DFT results

We ran r²SCAN+rVV10 on a gain peak (mostly the N-C stretch of CH2 bonded to C and N) in the infrared difference spectrum (after less before, reacting groups only, field normal to the surface, 20 cm-1 line width) of the step Hf(NEtMe)4 → Hf(NEtMe)3* + NEtMe* on bare p(2x2) Si(100) slab with buckled Si–Si dimers (in-plane cell area of 1.2 nm²) (remark: the product may have lower forms) and found that its harmonic wavenumber is 1171 cm-1. When the band of the Hf-O stretch of OH bonded to Hf (one mode per cell) at the reacting site before the step (O)2HfCl2* + H2O → (O)2HfCl(OH)* + HCl (earlier: HfCl4 binds at O-H and loses Cl as HCl, then the grafted group loses Cl as HCl to another O-H) on hydroxylated monoclinic HfO2(-111), with 2.3 terminal OH and 2.3 bridging OH per nm² (1.3 nm² cell) is calculated with r²SCAN+rVV10 (remark: such values missed their lab check in r2SCAN+rVV10), the harmonic wavenumber is 583 cm-1 and the harmonic wavenumber with D in place of H is 578 cm-1. We ran r²SCAN+rVV10 on the band of the Al-N stretch of NH2 bonded to Al (mixed with the motion of the slab's own bonds; one mode per cell) at the reacting site after the step N-H* + SiMe3(NMe2) → N-SiMe3* + HNMe2 on AlN(10-10) passivated with one NH2 group on every outermost Al and one H atom on every outermost N (in-plane cell area of 0.9 nm²) (remark: the product may have lower forms) and found that its harmonic wavenumber is 732 cm-1 and its harmonic wavenumber with D in place of H is 704 cm-1. When the band of the torsion of OH bonded to Si (one mode per cell) at the reacting site after the step O-H* + Si(nPr)(OMe)3 → O-Si(nPr)(OMe)2* + MeOH on hydroxylated α-cristobalite SiO2(101) (single silanols, 4.9 OH/nm²) (in-plane cell area of 1.6 nm²) is calculated with rev-vdW-DF2 (remark: such values missed their lab check in r2SCAN+rVV10; the product may have lower forms), the harmonic wavenumber is 846 cm-1. When the band of the umbrella of SiH3 bonded to Si (one mode per cell) at the reacting site after the step Si2H6(g) → Si2H5* + H* (at two bonded surface atoms (bare Ge and bare Ge)) on otherwise H-passivated (110) surface of Ge (in-plane cell area of 1.4 nm²) is calculated with DFT (PBEsol) (remark: the product may have lower forms), the harmonic wavenumber is 808 cm-1. When interstitial H complexed with substitutional Si on the Ga site in gallium mononitride (charge 0, Cs symmetry, local vibrational mode: the 3rd highest of 11) is calculated with PBEsol at r²SCAN's lattice, the harmonic wavenumber is 1283 cm-1. When interstitial H complexed with substitutional Cl on the C site in 4H-carborundum in P63mc, #186 (4H polytype, charge -1, C1 but nearly Cs symmetry, local vibrational mode: the 2nd highest of 3) is calculated with r2SCAN meta-GGA, the harmonic wavenumber is 1424 cm-1 and the harmonic wavenumber (D in place of the defect's H) is 1054 cm-1. We ran r2SCAN meta-GGA on N on Si's site in β-Si3N4 in P63/m (charge +2, Cs symmetry, local vibrational mode: the 2nd highest of 4) (remark: may lie within the host's longitudinal optical band) and found that its harmonic wavenumber is 1148 cm-1.